Calculated properties

Y2Ni3Al (P63/mmc) was studied in r²SCAN, where its unscreened plasma frequency equals 3.43 eV, its rms band velocity at the Fermi level equals 3.14 ×10⁵ m/s, its ρ·λ equals 14.0 ×10⁻¹⁶ Ω m², its minimum unscreened plasma frequency equals 2.93 eV, its largest principal plasma frequency equals 4.27 eV and its resistivity scaling figure of merit ρλ for the best axis equals 9.54 ×10⁻¹⁶ Ω m².
Within r²SCAN, Ti₂TaAlC₂ (titanium tantalum aluminum carbide) (P6₃/mmc) is found to have an unscreened plasma frequency of 3.07 eV, an rms band velocity at the Fermi level of 3.52 ×10⁵ m/s, a ρ·λ of 20.3 ×10⁻¹⁶ Ω m², a minimum unscreened plasma frequency of 2.99 eV, a largest principal plasma frequency of 3.23 eV and a resistivity scaling figure of merit ρλ for the best axis of 17.5 ×10⁻¹⁶ Ω m².
Pd₃Pt intermetallic (Cmmm) was studied in r²SCAN, where its unscreened plasma frequency equals 6.70 eV, its rms band velocity at the Fermi level equals 4.18 ×10⁵ m/s, its ρ·λ equals 5.70 ×10⁻¹⁶ Ω m², its minimum unscreened plasma frequency equals 6.47 eV, its largest principal plasma frequency equals 7.08 eV and its resistivity scaling figure of merit ρλ for the best axis equals 5.17 ×10⁻¹⁶ Ω m².
Within r²SCAN, YbPt₂Si (ytterbium platinum silicide) (Pnma) is found to have an unscreened plasma frequency of 1.53 eV, an rms band velocity at the Fermi level of 0.95 ×10⁵ m/s, a ρ·λ of 28.2 ×10⁻¹⁶ Ω m², a minimum unscreened plasma frequency of 1.15 eV, a largest principal plasma frequency of 1.77 eV and a resistivity scaling figure of merit ρλ for the best axis of 23.3 ×10⁻¹⁶ Ω m².
Co6Ga5Al (Cmmm) was studied in r²SCAN, where its unscreened plasma frequency equals 4.46 eV, its rms band velocity at the Fermi level equals 5.38 ×10⁵ m/s, its ρ·λ equals 14.1 ×10⁻¹⁶ Ω m², its minimum unscreened plasma frequency equals 3.43 eV, its largest principal plasma frequency equals 4.93 eV and its resistivity scaling figure of merit ρλ for the best axis equals 11.3 ×10⁻¹⁶ Ω m².
Within r²SCAN, Mo₃Mn intermetallic (Pm3̄n) is found to have an unscreened plasma frequency of 2.46 eV, an rms band velocity at the Fermi level of 1.97 ×10⁵ m/s and a ρ·λ of 18.4 ×10⁻¹⁶ Ω m².
ScTiCo2 (P4/mmm) was studied in r²SCAN, where its unscreened plasma frequency equals 4.80 eV, its rms band velocity at the Fermi level equals 5.61 ×10⁵ m/s, its ρ·λ equals 12.2 ×10⁻¹⁶ Ω m², its minimum unscreened plasma frequency equals 4.76 eV, its largest principal plasma frequency equals 4.86 eV and its resistivity scaling figure of merit ρλ for the best axis equals 12.1 ×10⁻¹⁶ Ω m².
BaSrAuGe₃ (barium strontium gold germanide) (Fmmm) was studied in r²SCAN, where its unscreened plasma frequency equals 1.87 eV, its rms band velocity at the Fermi level equals 5.13 ×10⁵ m/s, its ρ·λ equals 77.2 ×10⁻¹⁶ Ω m², its minimum unscreened plasma frequency equals 1.28 eV, its largest principal plasma frequency equals 2.16 eV and its resistivity scaling figure of merit ρλ for the best axis equals 56.8 ×10⁻¹⁶ Ω m².
Mg4Ir2SnSi (P-6m2) was studied in r²SCAN, where its unscreened plasma frequency equals 4.99 eV, its rms band velocity at the Fermi level equals 7.71 ×10⁵ m/s, its ρ·λ equals 17.2 ×10⁻¹⁶ Ω m², its minimum unscreened plasma frequency equals 1.64 eV, its largest principal plasma frequency equals 6.00 eV and its resistivity scaling figure of merit ρλ for the best axis equals 12.4 ×10⁻¹⁶ Ω m².
Within r²SCAN+rVV10, Y₈GeTe₃S₃ (R3̄m) is found to have an unscreened plasma frequency of 2.20 eV, an rms band velocity at the Fermi level of 3.52 ×10⁵ m/s, a ρ·λ of 39.7 ×10⁻¹⁶ Ω m², a minimum unscreened plasma frequency of 1.52 eV, a largest principal plasma frequency of 2.47 eV and a resistivity scaling figure of merit ρλ for the best axis of 32.0 ×10⁻¹⁶ Ω m².
Within r²SCAN, SrCoSi₂ (strontium cobalt silicide) (Cmcm) is found to have an unscreened plasma frequency of 3.76 eV, an rms band velocity at the Fermi level of 4.87 ×10⁵ m/s, a ρ·λ of 18.0 ×10⁻¹⁶ Ω m², a minimum unscreened plasma frequency of 2.82 eV, a largest principal plasma frequency of 4.66 eV and a resistivity scaling figure of merit ρλ for the best axis of 12.4 ×10⁻¹⁶ Ω m².
Within r²SCAN, La₂Pt₃Sb (lanthanum platinum antimonide) (Fmmm) is found to have an unscreened plasma frequency of 1.64 eV, an rms band velocity at the Fermi level of 3.63 ×10⁵ m/s, a ρ·λ of 69.9 ×10⁻¹⁶ Ω m², a minimum unscreened plasma frequency of 1.51 eV, a largest principal plasma frequency of 1.81 eV and a resistivity scaling figure of merit ρλ for the best axis of 55.7 ×10⁻¹⁶ Ω m².